DFT results

formula & symmetry & theory & bulk modulus [GPa] \\
\hline
ScFe4Si2 & Pnnm & r2SCAN & 139 \\